DFT results

| Crystal | Symmetry | Case | Functional | Remark | Energy of formation [eV per atom] |
|---|---|---|---|---|---|
| VTe3 | #11 | atomically thin sheet, thickness 1 layer | rev-vdW-DF2 | - | -0.10 |
| ZrCu2Zn | Fm-3m | - | LDA | doubtful: it includes the strain energy of another functional's geometry | -0.24 |
| Cs2AgAuCl2F4 | Fmmm | - | OFR2 | doubtful: it includes the strain energy of another functional's geometry | -1.58 |
| Y2Hf2N3 | C2/m | - | SevenNet-0 (machine-learned potential) | - | -1.52 |